{"formula": "TiPt₂Se₃Te₃", "sg": "No. 156", "xc": "HSE06+D3(BJ)", "electronic DOS in a window of about ±0.2 eV centered on the Fermi energy [states/eV per atom]": 0.183}
{"formula": "tantalum vanadium oxide (Ta₃VO₁₀)", "sg": "No. 1", "xc": "PBEsol+U", "remark": "doubtful: it includes the strain energy of another functional's geometry", "energy of mixing ΔE_mix (reference states: Ta₂O₅ and V₂O₅, both in space group C2/c) [meV per atom]": 17.71}
{"formula": "ordered GaP₀.₇₅Sb₀.₂₅", "sg": "No. 121", "xc": "M06-SX", "calculated E_g (direct) [eV]": 1.636}
{"formula": "magnesium lead sulfide (Mg₃Pb₄S₇)", "sg": "No. 166", "xc": "PBEsol", "remark": "without LO-TO splitting", "highest Γ-point phonon frequency [1/cm]": 324}
{"formula": "Be₄SO₃", "sg": "No. 215", "xc": "AM05", "static dielectric constant": 9.2}
{"formula": "intermetallic MgZrCuAg", "sg": "No. 216", "xc": "r2SCAN", "ρ(300 K) [micro-ohm cm]": 19.5}
{"formula": "rubidium silver magnesium antimonide (RbAgMg₂Sb₂)", "sg": "No. 99", "xc": "MS-B86bl", "electronic DOS in a window of about ±0.4 eV centered on the Fermi energy [states/eV per atom]": 0.198}
{"formula": "InGa2AlSb4", "sg": "P-42m", "case": "-1% biaxial strain in the (001) plane", "xc": "r2SCAN+rVV10", "strain-induced change in total energy [meV per atom]": 1.535, "avg. in-plane stress (+ = tension) [GPa]": -0.829}
{"formula": "intermetallic Zn₂Al", "sg": "No. 63", "xc": "PBEsol+D3(BJ)", "electronic DOS in a window of about ±0.4 eV centered on the Fermi energy [states/eV per atom]": 0.289}
{"formula": "TlNbO₃ (thallium niobate)", "sg": "No. 99", "xc": "PBEsol", "remark": "doubtful: it relaxed to a cell whose proportions differ from the given one's by over 8%; without LO-TO splitting", "highest Γ-point phonon frequency [1/cm]": 829}
{"formula": "intermetallic Ta₂Ag", "sg": "No. 139", "xc": "BEEF-vdW", "lowest zone-center optical phonon frequency (negative if imaginary) [1/cm]": 82.56}
{"formula": "zirconium carbide (Zr₃C)", "sg": "No. 167", "xc": "LDA", "electronic DOS in a window of about ±0.2 eV centered on the Fermi energy [states/eV per atom]": 0.907}